First-principles data

| formula | symmetry | system | theory | remark | result |
|---|---|---|---|---|---|
| hexagonal boron nitride | - | Mg replacing B (Mg_{B}), at the measured lattice, charge +1, spin 1, about C3v symmetry, nucleus: N with 3 B at 1.44 to 1.45 Å, 2.42 Å from the atom with the most spin, mean of 6 alike | PBEsol on HSE06 geometries | - | ¹⁴N isotropic hyperfine coupling constant 2.95 MHz; ¹⁴N anisotropic hyperfine constant b (A∥ = a + 2b) 1.25 MHz; CQ(¹⁴N) 0.29 MHz; Voronoi spin population of the atom 0.044 electrons |
| an extra Ir atom in hydrogenated amorphous silicon, with 10% H | - | charge +1, mean over cells' lowest sites | DFT (r2SCAN) | a learned potential made the glass | total magnetic moment 0.0 μB |
| anatase TiO2 (I41/amd) with Cl on 3.12% of the O sites (1.8×10²¹ cm⁻³) | - | periodic array of neutral dopants, at the undoped r2SCAN lattice, site symmetry m, no spin-orbit coupling | TASK on r2SCAN geometries | the same calculation in HSE06 missed its lab check | rigid-band optical mass m*_opt along c of the undoped crystal at matched electron density 13.3 m_e; basal-plane (⊥ c) electron conductivity mass of the pristine host under equivalent rigid-band n-type doping 0.774 m_e |
| fluorinated monoclinic HfO2(-111) with a surface F density of 18.3 × 10¹⁴ cm⁻² | - | F atom (in a molecule with no bond to the surface; bonded to Cl; F-Cl 1.60 Å) of intact adsorbed ClF3, coverage 0.76 × 10¹⁴ cm⁻² | r2SCAN on r2SCAN+rVV10 geometries | the surface is metastable, as it has a lower form; partly dissociated, with a bond stretched by over 18%; a bond of the surface opens; less sure, as electrons probably drifted into a level that the hole pulls down | Bader atomic charge q(F) in the core-hole final state, hole charge counted 0.16 e; change in adsorbate Bader electron population from the ground state to the core-hole state (overestimates electron transfer) 0.39 |
| Re3 cluster adsorbed on the bare theta-TaN(0001) surface with Ta termination | - | best structure from the search, no reaction with the substrate | r2SCAN+rVV10 | this method missed its lab check; the program warned about an electronic state; the slab's magnetism may be an artefact | binding energy per atom relative to isolated adatoms (positive = bound) 0.06 eV; reaction energy for cluster(N) → cluster(N−1) + isolated adatom, all adsorbed 0.26 eV; formation energy per atom with respect to bulk metal 0.96 eV; cohesive energy per atom of the adsorbed cluster, including its bonding to the surface, vs. free atoms (positive = bound) 7.00 eV |
| amorphous 5:1:3 indium-gallium-zinc oxide | - | Zn atom (bonded to 5 O at 1.92 to 2.35 Å), defect-free, melt-quenched sample 5 | LAK on r2SCAN geometries | such values missed their lab check; a learned potential made the glass | zinc-67 quadrupolar coupling C_Q -17.7 MHz |
| amorphous In-Zn oxide (In:Zn = 5:1) | - | In atom (bonded to 4 O; to 5 O without the defect; 3.39 Å from the defect) at an O vacancy (charge +2; the missing O was bonded to 2 In and 1 Zn; nearest metals Zn at 2.1 Å, In at 2.5 Å, In at 2.5 Å, Zn at 2.6 Å and In at 3.4 Å) | HSE06 on r2SCAN geometries | such values missed their lab check, which had only other elements; a learned potential made the glass; the sign means little, as η is near 1 | quadrupole coupling constant C_Q of ¹¹⁵In 161 MHz |
| α-cristobalite SiO2(101) with 4.9 single silanols per nm² | - | band of the Si-O stretch of O bonded to Ru and Si (one mode per cell) at the reacting site after the step O-H* + RuCp2 → O-Ru(C5H5)* + CpH, 1.6 nm² cell | DFT (PBEsol) | the product may have lower forms | average length of the stretching bonds 1.605 Å |
| alpha-Al2O3 | R-3c | Ca on Al's site next to Hf on Al's site, charge +2, spin 1, about C1 symmetry, nucleus: O with 4 Al at 1.87 to 2.20 Å and 1 O at 2.14 Å, with the most spin | r2SCAN on HSE06 geometries | - | electric quadrupole interaction constant eQV_zz/h of O-17 -7.82 MHz; Voronoi spin population of the atom 0.472 electrons |
| baddeleyite (zirconium dioxide) | - | Cl replacing O paired with an O-site vacancy (Cl_{O}–V_{O}), charge 0, spin 1/2, on the O site with 3 Zr at a mean 2.09 Å and the O site with 3 Zr at a mean 2.09 Å, about C1 symmetry, nucleus: Zr with 7 O at 2.07 to 2.27 Å, 3.09 Å from the atom with the most spin | PBEsol on HSE06 geometries | hardly checked against measurements for such a metal; the orbital term is left out, and may be large; the isotropic part lacks core polarization | b(⁹¹Zr) (axial hf coupling, A∥ = a + 2b) -6.92 MHz |
| Al(N(CH3)2)2(CH3) adsorbed on Al-terminated D023-ZrAl3(110) | - | - | r2SCAN+rVV10//rev-vdW-DF2 | the same calculation in rev-vdW-DF2 missed its lab check | adsorption energy, with more negative values meaning stronger binding -3.01 eV; ΔEf [Al(s), CH4(g), NH3(g), H2(g) reference] 1.46 eV |
| a-GeSe2 | - | one triplet O2 molecule, min.-energy site, 1 cell, d(center–nearest atom) = 3.61 Å in pristine glass, min. contact d(O···Se) = 3.49 Å | PBE0-D3(BJ) on r2SCAN+rVV10 geometries | not checked against measurements; a learned potential made the glass; the search can miss sites where the gas takes an electron or reacts | E_sol (vs. free gas, < 0 if bound) -0.19 eV |
| non-crystalline In-Ga oxide of metal composition In:Ga = 1:2 | - | O atom (neighbours Ga at 1.80 Å (which has 4 O), Ga at 1.92 Å (4 O), In at 2.22 Å (6 O); 3.12 Å from the defect) at an O vacancy (charge 0; the missing O was bonded to 3 Ga; nearest metals Ga at 1.5 Å, Ga at 1.6 Å, Ga at 2.6 Å, In at 3.1 Å and Ga at 3.4 Å) | r2SCAN with half a core hole | such values missed their lab check; a learned potential made the glass | O K-edge absorption onset shift relative to the same atom without the defect -0.50 eV; O K-edge absorption centroid shift relative to the same atom without the defect -0.05 eV |
| perovskite BaTiO3 with 4 Pb for Ba in 8 formula units | - | one quasi-random cell, stress-free, space group P42mc, pseudocubic axes a ≤ b ≤ c | DFT (PBEsol) | not checked against measurements; includes local shifts around the defects | average polar displacement of Ti along a 0.000 Å; mean polar displacement Δ_Ti along b 0.000 Å; average c-axis polar displacement of titanium atoms 0.243 Å |
| aqueous conversion of [RuO2(C6H6O7)(H2O)] (trigonal bipyramidal, triplet, ligand bound by 1 alcohol O and 1 carboxyl O, protonated at carboxyl O ×2) to [RuO(C6H6O7)(OH)2(H2O)] (octahedral, singlet, ligand bound by 1 alcohol O and 1 carboxyl O, protonated at carboxyl O ×2) | - | balanced by liquid water; ligand, in any protonation state: citrate | LC-ωPBE-D3(BJ)/SMD//B3LYP-D4 with no outer waters | not checked against measurements | ΔG° at 25 °C 36.9 kJ/mol |
| non-crystalline In-Zn oxide of metal composition In:Zn = 1:1 | - | In atom (bonded to 6 O; 3.35 Å from the defect) at interstitial H (charge -1; as a hydroxyl; nearest metals Zn at 2.4 Å, Zn at 2.5 Å, Zn at 2.6 Å, Zn at 2.8 Å and In at 3.3 Å) | DFT (r2SCAN) | such values missed their lab check, which had only other elements; a learned potential made the glass; it may ionize in a larger cell; metals trap two of the electrons, and in HSE06 such forms are almost never as stable as charge +1 | quadrupole coupling constant C_Q of ¹¹⁵In -179 MHz; asymmetry ηQ of the quadrupole coupling tensor 0.79 |